ScN (scandium nitride), thin film exposing the (001) face, approximately 14 Å thick, with Ti on the outermost Sc sites | PBE | mean nearest-neighbour distance: 2.118 Å | thickness t measured between outermost atomic centres: 11.05 Å | nearest-neighbor distance between a substituted site and the rest of the film: 1.943 Å
Ta2NbCN2(010) slab (Amm2, #38), 18.3 Å thick | r2SCAN | mean nearest-neighbour distance: 2.073 Å | distance between the top and bottom atomic planes of the slab: 17.48 Å | closest atom–atom distance: 1.961 Å
FeCoPtNi (P4mm), (110) surface, 3.7 Å film | LDA | mean nearest-neighbour distance: 2.339 Å | distance between the top and bottom atomic planes of the slab: 1.909 Å | closest atom–atom distance: 2.277 Å
In2GaAl2As5 (Cm), (010) surface, 6.3 Å film | PBE | mean nearest-neighbour distance: 2.511 Å | distance between the top and bottom atomic planes of the slab: 4.865 Å | closest atom–atom distance: 2.444 Å
intermetallic NiFe, thin film exposing the (110) face, roughly 9 Å in thickness, a {100} face of the cubic parent, outermost iron substituted with aluminum | PBE | mean nearest-neighbour distance: 2.503 Å | thickness t measured between outermost atomic centres: 7.228 Å | nearest-neighbor distance between a substituted site and the rest of the film: 2.523 Å
intermetallic LiCuPb(11-20) slab (P63/mmc, #194), 7.0 Å thick | PBE | mean nearest-neighbour distance: 2.753 Å | distance between the top and bottom atomic planes of the slab: 5.086 Å | closest atom–atom distance: 2.650 Å
HfVO4 (hafnium vanadium oxide) (Cmmm, #65), (100) face, 9.8 Å thick | PBEsol | mean nearest-neighbour distance: 1.902 Å | distance between the top and bottom atomic planes of the slab: 9.157 Å | closest atom–atom distance: 1.799 Å
β-MoSi2(0001) slab, 13.1 Å thick | PBEsol | mean nearest-neighbour distance: 2.500 Å | distance between the top and bottom atomic planes of the slab: 11.01 Å | closest atom–atom distance: 2.439 Å